Computed values

According to transition-state theory on r²SCAN+rVV10, tris(acetylacetonato)ruthenium adsorbed on amorphous TiO2 with 4.1 OH per nm² (1.46 nm² cell, gas at 10 Pa) (remark: not checked against measurements; a lower, reacted state exists; one patch of a glass that a learned potential made) has a log10 of the equilibrium site occupancy (fraction of sites) by the intact molecule at 250 °C, neglecting reactions of -2.9.

According to LC-ωPBE-D3(BJ)/SMD//B3LYP-D4, Ge–Ge scission by F⁻ in aqueous media (germanium modeled as the GeH(GeH3)2–GeH3 cluster) (1 M etchant, +3 explicit H2O, direct reaction, no adduct formed) (remark: this method missed its lab check; the change with temperature is unreliable; ωB97M-V's barriers for Ge and SiGe are far above those from measured etch rates) has a log10 of the pseudo-first-order Eyring rate constant per bond in s⁻¹ at 80 °C and 1 mol/L etchant of -14.3.

According to r²SCAN+rVV10, Y-substituted wurtzite GaN (33.3% cation-site substitution) (zero stress, one Ga32Y16N48 SQS supercell, coherent switching path through the planar layered-hexagonal structure) (remark: this method missed its lab check; real films switch at far lower fields) has an intrinsic coercive field from the maximum slope of the switching path, forward of 22.6 MV/cm and an intrinsic coercive field from the maximum slope of the switching path, backward of 23.2 MV/cm.

According to rev-vdW-DF2//r²SCAN+rVV10, the reaction Al* + 3 HCl(g) + 2 NH3(g) → Al vacancy holding 3 H + AlCl3(NH3)2(g) at a top Al atom (originally bonded to 3 O) on amorphous Al2O3 with an unpassivated surface (simulation cell with a 1.11 nm² cross-section parallel to the surface) (remark: not checked against measurements; one patch of a glass that a learned potential made) has an energy of the overall reaction per atom removed of -4.35 eV.

According to ωB97M(2)//PBE0-D3(BJ), the gas-phase reaction Mo(OiPr)5 → Mo(OiPr)4 + OiPr (remark: not checked against measurements; a ground state's spin is unsure) has an enthalpy of bond dissociation at 298 K of 330.4 kJ mol⁻¹.

According to DFT (LDA), anatase TiO2 with 2 Al for Ti and 2 Sb for Ti in 8 formula units (lowest arrangement found, stress-free, space group C2/m, the ideal anatase cell's axes a ≤ b) (remark: the same calculation in r2SCAN+rVV10 missed its lab check) has a soft phonon frequency for polarization along a of 178 1/cm, a frequency of the b-polarised soft phonon of 73 1/cm, a frequency of the c-polarised soft phonon of 457 1/cm, an a-axis soft-mode contribution normalized to the a-axis ionic dielectric constant of 0.16, a relative weight of the soft mode in the phonon part of the permittivity (E ∥ b) of 0.11 and a soft-mode dielectric strength normalised to the sum over all polar phonons (E ∥ c) of 0.75.

At the DFT-PBEsol level, Mg-substituted wurtzite ZnO (66.7% cation-site substitution) ((0001) layer, 0% biaxial strain, one quasi-random Mg32Zn16O48 structure, lowest polarization-inversion path found with no constraint on the path, 48 formula units) (remark: not checked against measurements) shows a polarisation switching barrier of 53.5 meV per formula unit.

According to RPBE-D3//r²SCAN+rVV10, ClF3 adsorbed on the hydroxylated (-111) surface of monoclinic HfO2 carrying 2.3 terminal OH, 2.3 bridging OH and 2.3 H2O per nm² (0.76 intact molecules per nm²) (remark: not checked against measurements; partly dissociated, with a bond stretched by over 18%) has an electronic adsorption energy ΔE_ads, exothermic negative of -1.29 eV.